First-principles data

When the (10-2) surface of Ti6Ru6OsAl [C2/m] is calculated with r2SCAN meta-GGA, the work function is 4.58 eV.
When forsterite (Mg2SiO4) [Pnma] is calculated with a search for surface states (r2SCAN), the theoretical part of the gap that surface states fill is 1.02 eV, the theoretical reach of filled surface states into the gap is 0.12 eV and the theoretical reach of empty surface states into the gap is 0.89 eV.